Relaxed structures from a DFT study of Hf on In's site next to W on In's site in InGaZnO4 (P2/m)

They can include metastable forms and reference structures, such as a clean host or a free molecule. Learned potentials proposed many of the starting structures, and made any amorphous part.

A periodic cell (Ga24HfIn22O96WZn24, charge +2, net moment 2 μB), relaxed in HSE06:
168
Lattice="-6.6269 -7.6318 8.5523 -6.6422 7.5823 -8.6074 -3.3892 -9.5682 -8.6349" pbc="T T T"
O -9.906 -1.982 -15.042
Ga -8.372 -2.913 -14.531
O -13.349 -5.777 -12.838
O -6.737 -5.756 -12.796
O -9.978 -0.12 -12.815
O -9.979 -5.75 -12.703
O -11.627 -2.883 -12.681
O -8.361 -2.913 -12.693
O -8.324 2.801 -12.653
In -11.669 -4.818 -11.715
In -8.334 0.88 -11.668
In -8.367 -4.832 -11.609
In -10.028 -1.955 -11.566
In -6.673 -1.947 -11.583
O -11.702 -6.731 -10.72
O -6.7 -3.895 -10.639
O -8.357 -1.008 -10.63
O -8.361 -6.73 -10.547
O -10.028 -3.882 -10.534
Zn -5.016 -6.728 -8.811
Ga -13.358 -9.597 -8.675
Zn -11.69 -6.721 -8.727
Zn -6.682 -3.868 -8.651
Ga -6.731 -9.59 -8.616
Ga -8.375 -6.733 -8.598
Ga -10.04 -3.863 -8.585
Zn -8.349 -1.007 -8.643
Ga -5.008 -0.997 -8.571
Ga -6.666 1.846 -8.584
Ga -8.323 4.704 -8.586
O -13.428 -7.717 -8.541
O -6.731 -7.688 -8.465
O -8.424 -4.844 -8.401
O -10.074 -1.983 -8.445
O -6.714 3.731 -8.378
O -9.986 -7.653 -8.331
O -11.64 -4.791 -8.283
O -4.966 -4.819 -8.336
O -6.621 -1.915 -8.284
O -8.283 0.938 -8.263
O -13.497 -9.662 -6.623
O -6.731 -9.605 -6.501
O -15.014 -6.772 -6.493
O -8.392 -6.761 -6.48
O -3.38 -3.886 -6.486
O -11.682 -1.049 -6.465
O -9.975 -9.553 -6.374
O -11.63 -6.709 -6.38
O -10.053 -3.865 -6.437
O -6.591 -3.83 -6.363
O -5.034 -1.015 -6.434
O -6.679 1.848 -6.439
O -8.348 4.717 -6.443
O -4.918 4.854 -6.397
O -4.946 -6.691 -6.308
O -13.262 -3.819 -6.287
O -8.28 -0.98 -6.312
O -9.915 1.893 -6.294
Ga -8.349 -10.511 -6.174
Ga -10.01 -7.672 -6.187
Ga -3.33 -7.649 -6.16
Ga -11.65 -4.817 -6.16
Ga -4.979 -4.812 -6.173
Ga -6.641 -1.939 -6.167
Ga -8.285 0.921 -6.152
Zn -11.705 -10.524 -6.122
Zn -5.029 -10.506 -6.051
Zn -13.34 -7.694 -6.094
Zn -6.667 -7.664 -6.109
Zn -8.334 -4.807 -6.114
Zn -6.642 3.786 -6.051
Zn -3.333 -1.953 -6.042
Zn -9.999 -1.949 -5.969
Zn -4.98 0.922 -6.032
O -8.349 -10.509 -4.229
O -10.014 -7.671 -4.238
O -11.632 -4.839 -4.207
O -4.991 -4.79 -4.223
O -6.655 -1.944 -4.218
O -8.284 0.923 -4.215
O -10.001 -13.349 -4.103
O -11.681 -10.501 -4.133
O -13.287 -7.703 -4.11
O -6.662 -7.665 -4.121
O -8.315 -4.78 -4.124
O -13.184 -1.894 -4.091
O -4.967 0.938 -4.051
O -10.063 -1.878 -3.968
O -3.329 -1.946 -4.049
O -11.576 0.764 -3.993
In -8.346 -6.724 -3.174
In -4.993 -6.716 -3.183
In -6.653 -3.838 -3.153
In -11.678 -12.421 -3.131
In -8.356 -12.411 -3.096
In -10.001 -9.567 -3.118
In -6.689 -9.552 -3.074
In -11.643 -6.731 -3.082
In -13.298 -3.898 -3.124
In -9.966 -3.882 -3.087
In -8.274 -0.992 -3.119
In -4.995 -0.987 -3.054
In -9.925 1.895 -3.138
In -6.639 1.883 -3.072
In -3.354 -3.853 -3.038
In -1.715 -0.996 -3.013
In -3.352 1.886 -3.014
Hf -11.609 -0.974 -2.708
O -11.544 -14.449 -2.279
O -8.5 -14.44 -2.159
O -6.706 -11.479 -2.105
O -8.361 -8.592 -2.084
O -9.962 -5.794 -2.071
O -6.66 -5.754 -2.064
O -3.396 -5.783 -2.066
O -11.657 -2.971 -2.09
O -5.045 -2.921 -2.053
O -6.666 -0.043 -2.076
O -10.014 -11.456 -2.003
O -11.631 -8.626 -1.966
O -13.297 -5.788 -1.977
O -8.287 -2.913 -1.957
O -9.869 0.005 -2.018
O -5.044 -8.548 -1.929
O -1.664 -2.884 -1.927
O -3.354 -0.034 -1.916
O -11.587 -0.94 -0.408
Ga -8.395 -14.362 -0.17
Ga -6.643 -5.75 -0.229
Ga -9.999 -11.49 -0.056
Zn -6.691 -11.456 -0.113
Zn -8.309 -8.598 -0.095
Zn -9.933 -5.775 -0.079
Zn -3.35 -5.743 -0.085
Zn -11.627 -2.931 -0.059
Zn -4.99 -2.884 -0.07
Zn -6.649 -0.023 -0.095
Ga -5.05 -8.602 0.026
Ga -8.317 -2.91 -0.014
Zn -0.047 0.039 -0.05
O -8.392 -12.5 0.056
O -10.017 -9.597 0.174
O -11.665 -6.745 0.168
O -8.372 -1.022 0.183
O -1.709 -0.989 0.158
O -9.97 -15.254 0.255
O -6.638 -9.535 0.292
O -5.119 -6.68 0.301
O -6.71 -3.954 0.287
O -9.912 -3.834 0.294
O -3.281 -3.809 0.316
O -4.948 -0.945 0.315
O -8.137 -6.624 0.439
O -8.342 -2.898 2.144
O -8.229 -8.575 2.325
O -9.88 -5.71 2.262
O -4.916 -2.828 2.259
Zn -8.319 -12.437 2.517
Ga -8.28 -6.696 2.498
Ga -9.937 -3.822 2.452
Zn -6.628 -3.802 2.511
Ga -3.305 -3.8 2.459
Ga -6.622 -9.532 2.552
Zn -4.942 -6.72 2.561
O -6.668 -5.781 2.936
O -8.365 -6.734 4.469
W -6.654 -5.753 5.161
O -6.691 -7.461 6.397

A periodic cell (Ga24HfIn22O96WZn24, charge +3, net moment 1 μB), relaxed in HSE06:
168
Lattice="-6.6269 -7.6318 8.5523 -6.6422 7.5823 -8.6074 -3.3892 -9.5682 -8.6349" pbc="T T T"
O -9.954 -1.952 -14.925
Ga -8.342 -2.915 -14.691
O -13.326 -5.795 -12.872
O -6.698 -5.805 -12.798
O -10.014 -5.79 -12.688
O -11.655 -2.949 -12.692
O -8.328 -2.898 -12.74
O -8.277 2.863 -12.641
Hf -8.396 0.872 -12.093
In -11.686 -4.855 -11.69
In -8.361 -4.856 -11.71
In -10.026 -2.014 -11.657
In -6.678 -2.033 -11.409
O -8.331 -0.841 -10.839
O -11.73 -6.778 -10.705
O -8.369 -6.748 -10.567
O -6.724 -4.002 -10.642
O -9.997 -3.892 -10.564
O -6.615 -1.921 -8.787
Zn -8.325 -0.974 -8.756
Zn -11.668 -6.725 -8.734
Zn -5.02 -6.72 -8.665
Ga -13.376 -9.606 -8.646
Ga -6.716 -9.582 -8.594
Ga -8.365 -6.738 -8.642
Ga -10.005 -3.874 -8.632
Zn -6.693 -3.885 -8.64
Ga -11.664 -1.031 -8.618
Ga -5.038 -0.994 -8.573
Ga -6.665 1.841 -8.596
Ga -8.321 4.708 -8.59
O -10.017 -1.988 -8.47
O -6.704 3.71 -8.499
O -13.457 -7.688 -8.369
O -6.754 -7.691 -8.39
O -8.42 -4.868 -8.367
O -9.963 -7.65 -8.298
O -11.611 -4.783 -8.323
O -4.974 -4.787 -8.263
O -8.263 0.934 -8.33
O -13.379 -9.614 -6.464
O -6.732 -9.607 -6.464
O -5.131 -1.07 -6.504
O -11.677 -1.038 -6.512
O -6.694 1.847 -6.459
O -8.326 4.678 -6.49
O -8.403 -6.753 -6.374
O -11.615 -6.685 -6.415
O -10.052 -3.873 -6.409
O -3.4 -3.854 -6.422
O -6.627 -3.774 -6.362
O -8.205 -0.992 -6.41
O -9.98 -9.539 -6.302
O -4.961 -6.669 -6.329
O -13.234 -3.836 -6.332
O -9.89 1.869 -6.34
O -4.928 4.775 -6.287
Ga -8.346 -10.517 -6.191
Zn -13.292 -7.688 -6.213
Ga -10.011 -7.656 -6.195
Ga -11.638 -4.815 -6.198
Ga -8.281 0.905 -6.163
Zn -5.033 -10.539 -6.072
Zn -6.682 -7.67 -6.075
Ga -3.372 -7.662 -6.145
Zn -8.35 -4.813 -6.068
Ga -5.004 -4.783 -6.125
Zn -9.961 -1.929 -6.085
Zn -11.693 -10.532 -6.02
Ga -6.67 -1.947 -5.952
Zn -3.364 -1.919 -6.029
Zn -5.007 0.904 -6.035
Zn -6.636 3.771 -6.029
O -15.019 -6.805 -5.795
O -10.019 -13.372 -4.154
O -8.359 -10.51 -4.239
O -3.458 -7.697 -4.156
O -10.163 -7.592 -4.186
O -11.674 -4.953 -4.181
O -5.027 -4.792 -4.171
O -13.284 -1.944 -4.22
O -8.281 0.877 -4.216
O -6.656 -7.658 -4.083
O -13.075 -7.521 -4.072
O -6.67 -1.951 -4.095
O -9.939 -1.897 -4.093
O -11.607 0.911 -4.131
O -4.964 0.911 -4.06
O -11.696 -10.488 -4.01
O -8.354 -4.811 -4.034
O -3.339 -1.898 -4.049
In -8.35 -12.424 -3.204
In -9.937 1.858 -3.187
In -11.664 -12.482 -3.097
In -9.987 -9.6 -3.108
In -6.679 -9.581 -3.098
W -11.649 -6.697 -3.101
In -8.314 -6.728 -3.119
In -13.297 -3.815 -3.068
In -9.973 -3.799 -3.113
In -11.629 -0.971 -3.092
In -6.639 1.863 -3.067
In -5.049 -6.706 -3.026
In -6.67 -3.851 -3.003
In -3.357 -3.804 -3.047
In -8.324 -0.97 -2.998
In -4.982 -0.968 -2.988
In -1.677 -0.951 -3.034
In -3.323 1.878 -3.033
O -3.225 -5.825 -2.201
O -11.659 -14.399 -2.097
O -8.351 -14.332 -2.104
O -6.741 -11.505 -2.103
O -8.38 -8.605 -2.131
O -11.561 -8.41 -2.055
O -13.185 -5.855 -2.087
O -10.22 -5.859 -2.139
O -11.626 -2.922 -2.118
O -9.976 -11.509 -1.977
O -5.022 -8.625 -1.954
O -6.691 -5.755 -1.952
O -5.012 -2.909 -2.027
O -9.981 0.012 -1.951
O -6.667 -0.03 -2.038
O -8.341 -2.904 -1.939
O -1.686 -2.858 -1.936
O -3.321 -0.01 -1.905
Ga -8.346 -14.326 -0.271
Zn -3.311 -5.749 -0.175
Zn -6.681 -11.467 -0.129
Zn -8.338 -8.617 -0.122
Zn -11.625 -2.898 -0.101
Zn -6.656 -0.021 -0.059
Ga -10.012 -11.498 -0.036
Zn -9.995 -5.763 -0.034
Ga -6.681 -5.755 0.006
Ga -8.34 -2.885 0.017
Zn -4.992 -2.88 -0.038
O -10.063 -9.609 0.111
O -5.039 -6.711 0.123
O -11.693 -6.754 0.182
O -8.292 -6.679 0.233
O -6.727 -3.867 0.194
O -8.377 -0.998 0.171
O -1.707 -0.983 0.214
O -8.391 -12.532 0.259
O -6.636 -9.54 0.275
O -9.933 -3.834 0.272
O -3.277 -3.829 0.277
O -11.567 -0.969 0.29
O -4.945 -0.928 0.335
O -9.845 -15.204 0.375
O -6.702 -5.786 2.112
O -8.363 -2.884 2.146
O -8.271 -8.577 2.224
O -9.91 -5.728 2.225
O -4.906 -2.843 2.253
Ga -6.643 -9.531 2.437
Ga -8.302 -6.701 2.443
Ga -3.289 -3.829 2.424
Zn -8.311 -12.382 2.465
Zn -4.971 -6.681 2.49
Ga -9.946 -3.841 2.458
Zn -6.645 -3.827 2.493
O -8.312 -6.702 4.377
In -6.648 -5.742 5.439
O -6.651 -7.618 6.526
Zn -6.618 -7.622 8.515

A periodic cell (Ga24HfIn22O96WZn24, charge +3, net moment 1 μB), relaxed in HSE06:
168
Lattice="-6.6269 -7.6318 8.5523 -6.6422 7.5823 -8.6074 -3.3892 -9.5682 -8.6349" pbc="T T T"
O -9.903 -1.99 -15.043
Ga -8.368 -2.918 -14.522
O -13.361 -5.778 -12.828
O -6.717 -5.781 -12.767
O -9.977 -0.123 -12.817
O -9.977 -5.749 -12.697
O -11.626 -2.885 -12.676
O -8.357 -2.917 -12.686
O -8.326 2.799 -12.651
In -11.665 -4.813 -11.704
In -8.335 0.877 -11.668
In -8.373 -4.828 -11.597
In -10.028 -1.953 -11.563
In -6.674 -1.947 -11.576
O -11.697 -6.724 -10.711
O -6.704 -3.898 -10.629
O -8.36 -1.008 -10.626
O -8.362 -6.727 -10.538
O -10.029 -3.876 -10.524
Zn -5.004 -6.737 -8.787
Ga -13.363 -9.595 -8.673
Zn -3.431 -9.531 -8.658
Zn -11.688 -6.718 -8.716
Ga -6.725 -9.59 -8.611
O -13.428 -7.72 -8.551
Ga -8.377 -6.733 -8.587
Ga -10.043 -3.858 -8.576
Zn -6.685 -3.866 -8.638
Zn -8.354 -1.003 -8.64
Ga -5.007 -0.999 -8.573
Ga -6.668 1.842 -8.58
Ga -8.324 4.696 -8.571
O -6.725 -7.689 -8.487
O -8.429 -4.842 -8.393
O -4.965 -4.824 -8.355
O -10.081 -1.975 -8.428
O -6.712 3.727 -8.364
O -9.986 -7.658 -8.328
O -11.644 -4.786 -8.273
O -6.624 -1.909 -8.281
O -8.289 0.943 -8.253
O -13.499 -9.666 -6.628
O -6.729 -9.61 -6.508
O -15.009 -6.77 -6.495
O -8.388 -6.768 -6.486
O -3.38 -3.889 -6.491
O -9.976 -9.561 -6.379
O -11.631 -6.708 -6.382
O -10.056 -3.861 -6.428
O -6.588 -3.831 -6.37
O -11.692 -1.036 -6.442
O -5.029 -1.018 -6.433
O -6.68 1.843 -6.427
O -8.352 4.718 -6.44
O -4.906 4.845 -6.382
O -4.944 -6.693 -6.32
O -13.265 -3.809 -6.272
O -8.283 -0.978 -6.303
O -9.921 1.894 -6.273
Ga -8.35 -10.513 -6.174
Ga -10.011 -7.675 -6.195
Ga -3.324 -7.649 -6.158
Ga -11.653 -4.815 -6.16
Ga -4.979 -4.814 -6.174
Ga -6.642 -1.938 -6.174
Zn -11.708 -10.524 -6.12
Zn -13.339 -7.694 -6.091
Zn -6.664 -7.667 -6.107
Zn -8.335 -4.808 -6.123
Ga -8.288 0.921 -6.147
Zn -5.027 -10.506 -6.039
Zn -3.335 -1.958 -6.04
Zn -10.003 -1.944 -5.975
Zn -4.981 0.918 -6.031
Zn -6.642 3.782 -6.045
O -8.354 -10.53 -4.228
O -10.015 -7.676 -4.247
O -11.638 -4.838 -4.206
O -4.99 -4.791 -4.229
O -6.658 -1.939 -4.223
O -8.301 0.931 -4.205
O -10.023 -13.443 -4.07
O -11.682 -10.516 -4.129
O -13.288 -7.708 -4.109
O -6.661 -7.67 -4.125
O -8.317 -4.78 -4.134
O -13.202 -1.877 -4.062
O -10.087 -1.857 -3.962
O -3.316 -1.936 -4.043
O -11.68 0.804 -3.976
O -4.95 0.943 -4.045
In -8.348 -6.725 -3.189
In -4.993 -6.718 -3.19
In -6.655 -3.836 -3.169
In -11.685 -12.415 -3.104
In -8.346 -12.416 -3.075
In -10.002 -9.57 -3.127
In -6.688 -9.554 -3.078
In -11.645 -6.736 -3.087
In -13.302 -3.911 -3.118
In -9.97 -3.884 -3.104
In -8.278 -0.987 -3.127
In -4.997 -0.987 -3.065
In -9.926 1.91 -3.116
In -6.641 1.885 -3.071
In -3.357 -3.858 -3.045
In -1.713 -1.018 -2.975
In -3.361 1.893 -2.984
Hf -11.611 -0.998 -2.688
O -11.474 -14.482 -2.289
O -8.509 -14.442 -2.165
O -6.701 -11.474 -2.097
O -8.362 -8.596 -2.097
O -9.962 -5.795 -2.084
O -6.662 -5.751 -2.079
O -3.401 -5.785 -2.07
O -11.661 -2.979 -2.082
O -5.046 -2.919 -2.064
O -6.665 -0.042 -2.082
O -10.009 -11.476 -2.019
O -11.629 -8.631 -1.968
O -13.298 -5.795 -1.972
O -8.297 -2.91 -1.974
O -9.893 0.021 -2.036
O -5.048 -8.546 -1.929
O -1.665 -2.899 -1.914
O -3.326 -0.017 -1.933
O -11.594 -0.948 -0.42
Ga -6.643 -5.745 -0.252
Ga -8.394 -14.363 -0.169
Ga -9.997 -11.496 -0.056
Zn -6.69 -11.451 -0.105
Zn -8.312 -8.614 -0.119
Zn -9.948 -5.769 -0.103
Zn -3.346 -5.739 -0.098
Zn -4.987 -2.882 -0.086
Zn -6.648 -0.026 -0.097
O -8.39 -12.501 0.046
Ga -5.054 -8.601 0.017
Zn -11.625 -2.942 -0.045
Ga -8.323 -2.909 -0.036
O -1.704 -0.991 0.133
O -10.017 -9.605 0.164
O -11.664 -6.746 0.172
O -8.381 -1.027 0.17
O -9.962 -15.26 0.263
O -6.641 -9.528 0.304
O -5.125 -6.675 0.304
O -6.716 -3.951 0.28
O -9.905 -3.837 0.301
O -3.288 -3.811 0.329
O -4.941 -0.948 0.303
O -8.139 -6.625 0.417
O -8.337 -2.903 2.168
O -8.235 -8.571 2.333
O -9.877 -5.713 2.273
O -4.928 -2.833 2.273
Ga -8.285 -6.701 2.415
Zn -8.319 -12.437 2.519
Zn -4.938 -6.708 2.507
Ga -9.93 -3.828 2.466
Zn -6.627 -3.794 2.479
Ga -3.309 -3.798 2.464
Ga -6.628 -9.526 2.56
O -6.676 -5.782 2.915
O -8.292 -6.705 4.437
W -6.696 -5.787 5.089
O -6.68 -7.394 6.385

A periodic cell (Ga24HfIn22O96WZn24, charge +2, net moment 2 μB), relaxed in HSE06:
168
Lattice="-6.6269 -7.6318 8.5523 -6.6422 7.5823 -8.6074 -3.3892 -9.5682 -8.6349" pbc="T T T"
O -9.967 -1.951 -14.944
Ga -8.353 -2.922 -14.73
O -13.326 -5.79 -12.866
O -6.706 -5.785 -12.789
O -8.362 -2.912 -12.777
O -10.011 -5.779 -12.679
O -11.662 -2.939 -12.682
O -8.274 2.848 -12.642
Hf -8.375 0.859 -12.081
In -11.688 -4.849 -11.681
In -8.361 -4.842 -11.684
In -10.035 -2.01 -11.629
In -6.688 -2.005 -11.631
O -8.352 -0.88 -10.802
O -11.731 -6.769 -10.695
O -6.722 -3.902 -10.652
O -8.362 -6.735 -10.557
O -10.002 -3.892 -10.553
Zn -8.328 -0.983 -8.773
Zn -9.951 1.832 -8.777
Ga -13.368 -9.607 -8.653
Zn -11.674 -6.722 -8.718
Zn -5.024 -6.722 -8.664
Zn -6.692 -3.873 -8.659
Ga -6.719 -9.586 -8.611
Ga -8.369 -6.739 -8.622
Ga -10.011 -3.876 -8.607
Ga -5.04 -1 -8.593
Ga -6.671 1.831 -8.618
Ga -8.319 4.703 -8.597
O -10.027 -1.988 -8.471
O -6.71 3.701 -8.497
O -13.456 -7.692 -8.363
O -6.754 -7.699 -8.398
O -8.411 -4.865 -8.382
O -6.644 -1.921 -8.369
O -9.972 -7.652 -8.311
O -11.618 -4.786 -8.321
O -4.979 -4.789 -8.28
O -8.266 0.928 -8.324
O -13.38 -9.625 -6.465
O -6.732 -9.605 -6.46
O -11.68 -1.036 -6.507
O -5.062 -1.023 -6.461
O -6.692 1.848 -6.459
O -8.326 4.681 -6.487
O -8.411 -6.758 -6.401
O -11.615 -6.68 -6.399
O -10.047 -3.874 -6.438
O -3.401 -3.862 -6.431
O -8.251 -0.963 -6.351
O -9.967 -9.536 -6.329
O -4.967 -6.677 -6.33
O -13.236 -3.834 -6.332
O -6.614 -3.814 -6.33
O -9.894 1.883 -6.341
O -4.931 4.765 -6.309
Ga -8.344 -10.513 -6.184
Zn -13.29 -7.697 -6.176
Ga -10.016 -7.661 -6.173
Ga -11.635 -4.809 -6.155
Ga -8.284 0.915 -6.16
Zn -11.673 -10.547 -6.077
Zn -5.039 -10.538 -6.062
Zn -6.691 -7.67 -6.059
Ga -3.375 -7.663 -6.137
Zn -8.34 -4.812 -6.064
Ga -5.002 -4.791 -6.119
Zn -9.966 -1.931 -6.072
Ga -6.657 -1.934 -6.119
Zn -3.353 -1.922 -6.029
Zn -4.998 0.92 -6.036
Zn -6.638 3.764 -6.022
O -15.031 -6.799 -5.807
O -10.015 -13.377 -4.152
O -8.365 -10.503 -4.232
O -10.169 -7.628 -4.177
O -11.643 -4.894 -4.178
O -4.998 -4.807 -4.17
O -13.285 -1.94 -4.219
O -6.657 -1.942 -4.183
O -8.283 0.908 -4.208
O -11.644 -10.544 -4.081
O -13.149 -7.662 -4.08
O -3.451 -7.705 -4.148
O -6.676 -7.646 -4.071
O -8.325 -4.81 -4.058
O -9.953 -1.91 -4.084
O -11.602 0.909 -4.124
O -4.964 0.939 -4.055
O -3.316 -1.911 -4.05
In -8.353 -12.418 -3.203
In -9.936 1.86 -3.172
In -11.666 -12.469 -3.095
In -10.013 -9.597 -3.08
In -6.696 -9.571 -3.091
W -11.656 -6.714 -3.091
In -8.337 -6.705 -3.081
In -13.28 -3.827 -3.081
In -9.974 -3.817 -3.093
In -6.663 -3.835 -3.073
In -11.625 -0.973 -3.079
In -8.306 -0.978 -3.065
In -4.991 -0.974 -3.052
In -6.638 1.873 -3.052
In -5.05 -6.704 -3.02
In -3.346 -3.813 -3.039
In -1.674 -0.953 -3.033
In -3.324 1.883 -3.032
O -3.225 -5.831 -2.187
O -11.666 -14.388 -2.1
O -8.351 -14.331 -2.098
O -6.746 -11.5 -2.098
O -8.391 -8.604 -2.113
O -13.229 -5.873 -2.1
O -10.148 -5.79 -2.136
O -11.644 -2.899 -2.098
O -5.017 -2.902 -2.055
O -6.665 -0.041 -2.06
O -9.976 -11.516 -1.973
O -11.669 -8.543 -2.025
O -6.682 -5.735 -1.952
O -8.315 -2.888 -1.958
O -9.965 0.006 -1.952
O -5.04 -8.619 -1.947
O -1.677 -2.865 -1.939
O -3.327 -0.013 -1.92
Ga -8.344 -14.329 -0.263
Zn -6.679 -11.467 -0.121
Zn -8.34 -8.616 -0.109
Zn -9.991 -5.759 -0.09
Zn -11.627 -2.905 -0.1
Zn -4.993 -2.875 -0.068
Zn -6.647 -0.021 -0.08
Ga -10.012 -11.503 -0.032
Ga -5.025 -8.612 -0.003
Ga -6.675 -5.747 -0.002
Ga -8.331 -2.889 -0.009
O -10.061 -9.617 0.116
O -5.039 -6.71 0.13
O -11.695 -6.755 0.151
O -8.285 -6.673 0.247
O -6.716 -3.862 0.198
O -8.369 -1 0.187
O -1.712 -0.987 0.204
O -8.389 -12.534 0.258
O -6.637 -9.54 0.28
O -9.925 -3.829 0.259
O -3.282 -3.822 0.271
O -11.567 -0.964 0.292
O -4.94 -0.932 0.328
O -9.85 -15.201 0.372
O -6.695 -5.781 2.118
O -8.359 -2.904 2.134
O -8.264 -8.571 2.223
O -9.908 -5.717 2.227
O -4.904 -2.835 2.263
Ga -6.643 -9.529 2.443
Ga -8.302 -6.693 2.432
Ga -3.292 -3.82 2.429
Zn -8.312 -12.385 2.468
Zn -4.969 -6.679 2.496
Ga -9.944 -3.839 2.455
Zn -6.641 -3.826 2.493
O -8.312 -6.698 4.374
In -6.649 -5.739 5.436
O -6.655 -7.609 6.529
Zn -6.624 -7.617 8.517
